LDA gives VTaC in P3m1 an electronic density of states near the Fermi level (within about 0.2 eV) of 0.419 states/eV per atom and an average electron speed at the Fermi level of 2.534 10⁵ m/s.